| Formula | Method | Theoretical direct gap Eg^dir [eV] |
|---|---|---|
| orthorhombic bismuth triborate | HSE06 | 5.51 |